DFT results

| compound | space group | case | theory | remark | result |
|---|---|---|---|---|---|
| gas-phase dissociative ionization e⁻ + AlMe2(dmp) → AlMe2⁺ + dmp + 2 e⁻ | - | dmp: 3-dimethylaminopropyl | PBE0-D3(BJ)//ωB97X-D3(BJ) | not checked against measurements | reaction threshold energy from thermochemistry at 0 K 10.39 eV |
| single Ru adatom on Ru(0001) with 25% of the surface-layer atoms replaced by Ti | - | - | DFT (PBEsol) | the same calculation in r2SCAN+rVV10 missed its lab check on metal adatoms; the added element's arrangement is assumed | E_ad, free-atom reference (negative for exothermic adsorption) -6.687 eV |
| SiO2(101) (α-cristobalite, 4.9 single silanols/nm²) | - | band of the umbrella of CH3 bonded to Si (mixed with the rock of CH3 bonded to N; 2 modes per cell) at the reacting site after the step O-H* + SiMe2(NMe2)2 → O-SiMe2(NMe2)* + HNMe2, cell area 1.6 nm² | r2SCAN+rVV10 | such values missed their lab check in r2SCAN+rVV10; the product may have lower forms | lowest harmonic frequency in the band 1272 cm-1; position of the band's highest-lying mode in the harmonic approximation 1277 cm-1 |
| Si(100)-(2×1), with one OH and one H on each dimer, and every OH on the same side of the row | - | O atom (bonded to 2 Si of the surface) of reacted MeSO3H (split into CH4O2S (with no bond to the surface) and O (on Si)), coverage 0.85 per nm² | PBEsol ΔSCF on r2SCAN+rVV10 geometries | not checked against measurements; other products may be lower | core-level shift (CLS) of O 1s with respect to O bound to S in the free methanesulfonic acid molecule -2.76 eV |
| gaseous FeCp(OH) | - | name: (cyclopentadienyl)(hydroxo)iron | ωB97M-V without VV10//ωB97X-D3(BJ) | - | μ_tot 1.65 D |
| freestanding (010)-oriented nonpolar Pbcn HfO2 thin film with a thickness of 6 cation layers | - | hkl relative to a 4.9 Å × 5.7 Å × 5.2 Å cell, unpassivated | HSE06 on r2SCAN+rVV10 geometries | not checked against measurements | γ_surf (mean of both faces) 1.41 J/m^2; total energy relative to the bulk m-phase (P21/c) 440.1 meV per cation; bulk energy of the parent phase with respect to monoclinic P21/c bulk 65.5 meV per cation; size of the vacuum-level shift from one face to the other 0.00 eV |
| reaction HBr* → Br* + H* on Si-terminated C54-TiSi2(111) precovered with 8.8 Br per nm² | - | surface cell area 1.36 nm² | rev-vdW-DF2 | the layer has a lower arrangement that the search missed; the surface itself rearranges; the layer rearranges into a higher form than its reference, and a lower one may exist; the search may have missed a lower arrangement of the layer; may include a further rebuilding of the surface; the layer is metastable | d_TS(Br-H), breaking bond 1.80 Å; imaginary frequency of the transition state (magnitude, rigid slab) 800 cm-1; total net Bader charge of the adsorbed species in the TS geometry -0.51 e; ZPE(TS) − ZPE(reactant state) -0.08 eV |
| bare Cu(111) | - | reaction C4H9S* + NH3 → BuSH + NH2* at a full inhibitor layer of butanethiol (bound by BuSH → C4H9S* + ½ H2; 6.1 per nm²), 1.48 nm² cell | r2SCAN+rVV10 | - | QTAIM charge of the reacting S atom at the transition state -0.24 e; QTAIM charge of the reacting N atom at the transition state -1.23 e; QTAIM charge of the reacting H atom at the transition state 0.20 e |
| tetragonal (P42/nmc) Hf0.5Zr0.5O2 with Ge on 3.12% of the cation sites and Ti on 3.12% of the cation sites | - | stress-free, one quasi-random Hf15Zr15GeTiO64 cell | r2SCAN+rVV10 | not checked against measurements; the cell is held, and may deform if free | orientationally averaged ε_∞ 4.93 |
| PRuSc | P-62m, no. 189 | crystal structure from r2SCAN | DFT (r2SCAN) | - | product of bulk resistivity and electron mean free path for current along a, with constant mean free path 94.1 ×10⁻¹⁶ Ω m²; c-axis ρ₀λ figure of merit in the constant-mean-free-path approximation 6.49 ×10⁻¹⁶ Ω m²; resistivity × mean free path (constant MFP, based on direction-averaged conductivity) 17.1 ×10⁻¹⁶ Ω m² |
| fully oxygen-covered TiN(111), with the O adatoms extending the N sublattice and a third of them carrying H | - | O atom (in OH; bonded to H, and to Ti of the surface; one of 2 alike) of reacted H2O2 (split into 2 × OH (on Ti)), θ = 1.08 nm⁻² | r2SCAN+rVV10 | an idealized termination; other products may be lower | oxygen–hydrogen bond length 0.96 Å; bond length between adsorbate O and surface Ti 1.87 Å; height above the topmost non-hydrogen atom of the adsorbate-free surface 2.4 Å |
| conversion of the ring species cyclo[CH2CH2CH2CH2CHCH]* to cyclo[CH2CH2CH2CHCHCH]* with release of H* onto Co(0001) | - | - | RPBE//rev-vdW-DF2 | the reactant is unbound in this method, so this means little | energy barrier for the surface reaction from the adsorbed initial state 0.37 eV |
| orthorhombic Pca2₁ ZrO2 | - | (111) film, -2% biaxial strain, homogeneous switching via the tetragonal phase | r2SCAN+rVV10 | - | mean anion–cation relative displacement 0.607 Å; effective anion charge averaged over the switching path -1.98 e |
| dissociative electron attachment to gas-phase SiCl3(OAc) forming OAc⁻ and SiCl3 | - | - | B2GP-PLYP-D3(BJ)//ωB97X-D3(BJ) | not checked against measurements | reaction threshold energy from thermochemistry at 0 K 1.78 eV |
| CH3NH* → CH2NH* + H* step on the Si-terminated IrSi(011) slab (axes b < a < c) | - | - | r2SCAN+rVV10//rev-vdW-DF2 | not checked against measurements | ΔE of reaction with adsorbates at infinite separation 0.29 eV |
| pristine NiSi(010) in the Pnma setting with b as the smallest lattice parameter | - | Cl atom (bonded to Si, and to Ni of the surface; one of 2 alike) of intact adsorbed SiMeCl3, θ = 0.89 nm⁻² | r2SCAN on r2SCAN+rVV10 geometries | the thin slab distorts; the surface is metastable, as it has a lower form; at best metastable, as a reacted form is lower | Q_Bader of Cl (ground state) -0.67 e; Bader charge on core-ionised Cl, counting the hole's positive charge -0.06 e; adsorbate Bader electron gain in the core-hole state (overstates charge transfer) 0.54; range of initial-state Cl 2p3/2 core-level shifts among like atoms (max − min) 0.08 eV |
| single Mg atom on S-deficient freestanding monolayer 1T-HfS2, one S atom removed from the top surface | - | - | HSE06+rVV10 on r2SCAN+rVV10 geometries | the same calculation in r2SCAN+rVV10 missed its lab check | binding energy at the most stable site, relative to the free atom (positive = bound) 1.75 eV; relative energy of the deepest site (zero: adatom on pristine sheet) -0.56 eV |
| amorphous InGaZnO4 | - | Zn atom (neighbours O at 1.93, 1.95, 1.97 and 2.11 Å; nearest metal Ga at 2.87 Å; 2.52 Å from the defect) at interstitial H (charge +1; as a hydroxyl; nearest metals Zn at 2.5 Å, Zn at 2.5 Å, In at 2.6 Å, In at 2.8 Å and In at 3.1 Å) | LAK ΔSCF on r2SCAN geometries | not checked against measurements; a learned potential made the glass; includes a lasting rearrangement of the glass; without the cell's charged background, about 0.2 eV higher per unit of positive charge | XPS chemical shift ΔE_b of the Zn 2p level relative to its mean in the defect-free film 0.05 eV |
| monolayer H-MoTe2 on a polar monolayer of α-In2Se3 | - | 2×2 on √3×√3 cells, rotated by 30°, the polar layer strained to fit, the polar layer's dipole towards H-MoTe2, which lies on its fourfold side | optB86b-vdW | not checked against measurements | valence band edge E_v relative to the vacuum above the top surface -5.042 eV; conduction band minimum relative to the top vacuum level -4.282 eV |
| disilicon dinitride oxide | Cmc21, no. 36 | carbon–carbon complex (C_N–C_N), charge +1, spin 1/2, about C1 symmetry, nucleus: Si with 1 O at 1.61 Å, 2 N at 1.72 Å and 1 C at 1.87 Å, 1.87 Å from the atom with the most spin | DD-PBE0 on HSE06 geometries | this charge is never the stable one; the isotropic part lacks core polarization | isotropic hyperfine interaction with the ²⁹Si nucleus 30.5 MHz; A_dip(²⁹Si) (A∥ = A_iso + 2A_dip) 1.75 MHz |
| reaction cyclo[CCHCHCHCHCH]* → cyclo[CCCHCHCHCH]* + H* on Mo/Si-terminated tetragonal MoSi2(110) | - | - | harmonic transition-state theory on r2SCAN+rVV10//rev-vdW-DF2 | the same calculation in rev-vdW-DF2 missed its lab check on barriers | log10 of the forward rate coefficient in s⁻¹ at 200 °C 10.3; log10 of the forward rate coefficient in s⁻¹ at 300 °C 10.8; log10 of the forward rate coefficient in s⁻¹ at 400 °C 11.2; log10 of the reverse rate constant in s⁻¹ at 300 °C, per site at unit coverages 7.6 |
| amorphous TiO2 with 4.1 OH per nm² | - | reaction O-[C6H11]* + HfCl4 → O-HfCl3* + [C6H11]Cl at a full inhibitor layer of 3-hexyne (bound by hexyne + H* → C6H11*; 2.7 per nm²), less one molecule per cell,, 1.46 nm² cell, gas at 10 Pa | transition-state theory on r2SCAN+rVV10 | not checked against measurements; from a constrained structure, not a true saddle; one patch of a glass that a learned potential made; with estimated vibrations | log10 of the pre-exponential factor for the reaction from the adsorbed state in s⁻¹ at 250 °C 13.1; log10 k_fwd (k_fwd in s⁻¹, adsorbed reactant) at 250 °C -7.8 |
| amorphous In-Ga-Zn oxide (In:Ga:Zn = 1:2:1) | - | O atom (bonded to 2 Ga and 1 Zn; 2.77 Å from the defect) (the higher in coupling of 2 such) at an O vacancy holding one H (charge -1; as H on metal; the missing O was bonded to 1 In, 1 Ga and 1 Zn; nearest metals Ga at 1.7 Å, In at 2.1 Å, Zn at 2.5 Å, Ga at 2.9 Å and Ga at 3.1 Å) | DFT (r2SCAN) | such values missed their lab check; a learned potential made the glass; it may ionize in a larger cell; metals trap two of the electrons, and in HSE06 such forms are almost never as stable as charge +1 | ¹⁷O NMR quadrupolar coupling parameter C_Q 3.75 MHz; η_Q 0.42 |
| reaction SiF2(SiH3)2 + H2O2 → SiF2(SiH3)(OSiH3) + H2O in aqueous solution | - | 1 M undissociated species in pure water, implicit solvent only | DLPNO-CCSD(T)/CBS//B3LYP-D4 plus ωB97M-V/SMD solvation | checked against only a few measurements | Gibbs free energy change for the reaction at 25 °C -560.7 kJ mol⁻¹ |